Computed values

Ge$_3$As$_2$P in C2/m was studied in G₀W₀@r2SCAN (with r2SCAN's spin-orbit coupling added), where its calculated smallest direct gap from G0W0 with spin-orbit coupling equals 1.55 eV and its lowest direct bandgap relative to the fundamental bandgap (one-shot GW with spin-orbit interaction) equals 0.08 eV.
Ni$_3$GaGe$_2$ (nickel gallium germanide) in P6/mmm was studied in r2SCAN, where its average volume per atom equals 13.8 Å³ per atom.
Within r2SCAN, the (11$\bar{2}$0) face of BiAlO$_3$ (bismuth aluminum oxide) in R3m is found to have a surface energy per unit area of 1.29 J/m2.
The (11-20) surface of Mg3Au2Zn in P-3m1 was studied in r2SCAN, where its WF equals 3.98 eV.
Within r2SCAN+rVV10, the (001) face of La-Pt-Ga compound La$_3$Pt$_8$Ga$_3$ in C2/m is found to have a surface energy per unit area of 1.42 J/m2.
Within r2SCAN, La4Ti9Si4O30 in C2/m is found to have a rigidity modulus of 69 GPa and a modulus of elasticity in tension of 180 GPa.
Within G0W0 with spin-orbit coupling, YSc$_2$N$_3$ (yttrium scandium nitride) in P$\bar{3}$m1 is found to have a calculated bandgap energy of 1.05 eV.
V$_3$Mo$_2$O$_{12}$ (vanadium molybdenum oxide) in Pbcn was studied in r2SCAN, where its incompressibility equals 82 GPa.
Within RPBE, the (210) face of PdSbTe in P2$_1$3 is found to have a surface energy per unit area of 0.37 J/m2.
Within r2SCAN, the (010) face of SmInS$_3$ (samarium indium sulfide) in Pmc2$_1$ is found to have a surface energy per unit area of 0.40 J/m2.
Within r2SCAN, Ba$_5$Ga$_6$O$_{14}$ (barium gallium oxide) in Cmc2$_1$ is found to have a self-trapped hole level depth of 1.86 eV, an E$_{ST}$ (hole) of 0.81 eV and an energy level above the VBM of a hole self-trapped on O of 1.86 eV.
PtGeSe in Pca2$_1$ was studied in HSE06 with spin-orbit coupling where it matters, at 300 K, where its m*$_{DOS}$,h (HSE06) equals 0.61 m_0.
The (001) surface of Co2FeO4 in Imma was studied in r2SCAN (remark: may be polar), where its surface energy per unit area equals 1.38 J/m2.
Within r2SCAN, the (010) surface of BeZn7In8P8S8 in P1 is found to have a surface energy per unit area of 0.72 J/m2.
Mg26SnSe27 in Fm-3m was studied in B3LYP, where its calculated bandgap energy equals 2.69 eV.
Ti$_3$GeN$_2$ in P6$_3$/mmc was studied in r2SCAN, where its rigidity modulus equals 125 GPa and its modulus of elasticity in tension equals 313 GPa.